Simulation summary

β-silicon carbide, Re_C defect | DD-RSH-CAM | nearest-neighbour Re–Si distance, charge state +3: 2.26 Å | Re off-site displacement, q = +3: 0.96 Å | nearest-neighbour Re–Si distance, charge state +2: 2.23 Å | Re off-site displacement, q = +2: 0.94 Å | nearest-neighbour Re–Si distance, charge state +1: 2.21 Å | Re off-site displacement, q = +1: 0.99 Å